{"formula": "Na2Ag2SnO4", "sg": "C2/m", "xc": "DFT (r2SCAN)", "formation enthalpy [eV atom⁻¹]": -1.19}
{"formula": "ZnSnSb2", "sg": "I-42d", "xc": "DFT (r2SCAN)", "formation enthalpy [eV atom⁻¹]": -0.11}